DFT results

Crystal, Symmetry, Theory, Result
CaAu2Al4, Pnma, DFT (r2SCAN), orbital-resolved DOS at EF for Ca 3d (eV⁻¹ per Ca atom) 0.30; orbital-resolved DOS at EF for Au 5d (eV⁻¹ per Au atom) 0.055; orbital-resolved DOS at EF for Al 3p (eV⁻¹ per Al atom) 0.28
CeSn3, Pm-3m, DFT (r2SCAN), orbital-resolved DOS at EF for Ce 5d (eV⁻¹ per Ce atom) 0.41; orbital-resolved DOS at EF for Ce 4f (eV⁻¹ per Ce atom) 1.10; orbital-resolved DOS at EF for Sn 5s (eV⁻¹ per Sn atom) 0.077; orbital-resolved DOS at EF for Sn 5p (eV⁻¹ per Sn atom) 0.40
ScPd5Ge, P4/mmm, DFT (r2SCAN), orbital-resolved DOS at EF for Sc 3d (eV⁻¹ per Sc atom) 0.18; orbital-resolved DOS at EF for Pd 4d (eV⁻¹ per Pd atom) 0.062; orbital-resolved DOS at EF for Ge 4s (eV⁻¹ per Ge atom) 0.054; orbital-resolved DOS at EF for Ge 4p (eV⁻¹ per Ge atom) 0.19
Hf5P6, C2/m, DFT (r2SCAN), orbital-resolved DOS at EF for Hf 5d (eV⁻¹ per Hf atom) 0.44; orbital-resolved DOS at EF for P 3p (eV⁻¹ per P atom) 0.12
CrRu5Ir6, Cmmm, DFT (r2SCAN), orbital-resolved DOS at EF for Cr 3d (eV⁻¹ per Cr atom) 0.86; orbital-resolved DOS at EF for Ru 4d (eV⁻¹ per Ru atom) 1.05; orbital-resolved DOS at EF for Ir 5d (eV⁻¹ per Ir atom) 0.64
ZrAg5, C2/m, DFT (r2SCAN), orbital-resolved DOS at EF for Zr 4d (eV⁻¹ per Zr atom) 1.35; orbital-resolved DOS at EF for Ag 4d (eV⁻¹ per Ag atom) 0.051
La8NiAu2, C2/m, DFT (r2SCAN), orbital-resolved DOS at EF for La 5d (eV⁻¹ per La atom) 0.84; orbital-resolved DOS at EF for La 4f (eV⁻¹ per La atom) 0.11; orbital-resolved DOS at EF for Ni 3d (eV⁻¹ per Ni atom) 0.46; orbital-resolved DOS at EF for Au 5d (eV⁻¹ per Au atom) 0.060
Ba7SrPt3, Cm, r2SCAN+rVV10, orbital-resolved DOS at EF for Ba 5d (eV⁻¹ per Ba atom) 0.56; orbital-resolved DOS at EF for Sr 4d (eV⁻¹ per Sr atom) 0.35; orbital-resolved DOS at EF for Pt 5d (eV⁻¹ per Pt atom) 0.041